We ran DFT-r2SCAN on Se-doped 4H-SiC (P6₃mc, 1.56% of C sites substituted, 7.6×10²⁰ cm⁻³) (periodic array of neutral dopants, site beside 4 Si (hexagonal), at the undoped r2SCAN lattice, site symmetry m) (remark: not checked against measurements; another form is close in energy, and other methods may prefer it) and found that its mean Se nearest-neighbour bond length is 2.294 Å, its d_min(Se–NN) is 2.233 Å, its max. Se NN distance is 2.467 Å, its Se displacement from the substitutional site is 0.12 Å, its mean undoped-host bond length at the substitution site is 1.886 Å and its mean normal strain (εxx + εyy + εzz)/3 on freeing the cell is 0.377 %.